Calculated properties

crystal	space group	case	method	result
CoMg₂	P3̄m1	lattice parameters set to CoAl₂ values	PBE	density of states within about 0.2 eV of the Fermi level 0.672 states/eV per atom; mean Fermi velocity 3.441 10⁵ m/s; spin polarisation near the Fermi level -37.29 %; largest spin moment on one atom 0.962 μB
Co₂PdNi₂	R3̄m	(0001)-plane biaxial strain: +2%, cell clamped out of plane	PBE	density of states within about 0.2 eV of the Fermi level 1.290 states/eV per atom; spin polarisation near the Fermi level -75.44 %; largest spin moment on one atom 1.821 μB